First-principles data

Crystal; Space group; Functional; Formation energy [eV/atom]
RbIn4I5; I4/m; DFT-LDA; -0.91
Ge5SSe3Te; R3m; HSE06 hybrid DFT; -0.14